Calculated properties

1. Ga2P2HCl (Pmn2_1, no. 31): r²SCAN+rVV10 calculated band gap 2.33 eV